When InBPAs in P3m1 is calculated with PBEsol, the average DOS within approximately ±0.2 eV of the Fermi level is 0.082 states/eV per atom.